{"formula": "monoclinic TaNbAs2P2", "sg": "Cm, no. 8", "xc": "PET-OMAD-S (machine-learned potential)", "energy of formation [eV/atom]": -0.65}
{"formula": "hexagonal Lu2Ni2GeSi", "sg": "P-6m2, no. 187", "xc": "WC", "remark": "doubtful: it includes the strain energy of another functional's geometry", "energy of formation [eV/atom]": -0.80}
{"formula": "orthorhombic BaNiSO", "sg": "Cmcm, no. 63", "xc": "HSE", "energy of formation [eV/atom]": -1.42}
{"formula": "Ir3WO8", "sg": "Immm", "xc": "MS-B86bl", "remark": "doubtful: it includes the strain energy of another functional's geometry", "energy of formation [eV/atom]": -0.82}
{"formula": "tetragonal LaTi2Ni", "sg": "P4/mmm, no. 123", "xc": "HSE", "energy of formation [eV/atom]": 0.16}
{"formula": "monoclinic MgAlSiN3", "sg": "P21, no. 4", "xc": "optB88-vdW", "remark": "doubtful: it includes the strain energy of another functional's geometry", "energy of formation [eV/atom]": -1.51}
{"formula": "tetragonal Cu3In3SiSe8", "sg": "P-4, no. 81", "xc": "optPBE-vdW", "energy of formation [eV/atom]": -0.42}
{"formula": "MgScIrPt", "sg": "F-43m", "xc": "LDA", "energy of formation [eV/atom]": -0.88}